Calculated properties

When the zirconium nickel silicide ZrNiSi (Imm2) is calculated with DFT-r2SCAN, the DOS near E_F (about ±0.2 eV) is 0.618 states/eV per atom.
We ran vdW-DF3-opt1 on Heusler InPt2Sc and found that its DOS near E_F (about ±0.2 eV) is 0.456 states/eV per atom and its ⟨v_F⟩ is 7.493 10⁵ m/s.
We ran optB88-vdW on a neutral Au interstitial in MgAu5Bi (P4/mmm) (28-atom cell, from the pure elements) (remark: doubtful: it includes the strain energy of another functional's geometry) and found that its defect formation energy is -0.1 eV.
When the hafnium zirconium carbide HfZr4C4 (I4/m) is calculated with DFT-r2SCAN, the unit-cell parameter a is 7.447 angstrom and the lattice parameter c is 4.695 angstrom.
We ran DFT-r2SCAN on a sheet of NbMo2S2Se4 (Cm) (1 layer) and found that its calculated energy gap is 0.0 eV.
When N substituting for O in Hg2OCl (P-1) (1 in 8) is calculated with DFT-r2SCAN (remark: doubtful: the result may have an error that comes from the set-up or the analysis), the average distance from the dopant site to its 4 nearest neighbors is 2.387 angstrom.
We ran DFT-r2SCAN on the (100) facet of Hf-Rh-Pt-In compound HfRhPtIn (I-4m2) (slab thickness = 6.3 Å) and found that its average distance from each atom to its closest neighbor is 2.747 angstrom, its slab thickness between the outermost nuclei is 4.866 angstrom and its smallest interatomic separation is 2.663 angstrom.
When L12 Cu3Pt is calculated with DFT-r2SCAN, the ⟨v_F⟩ is 5.979 10⁵ m/s.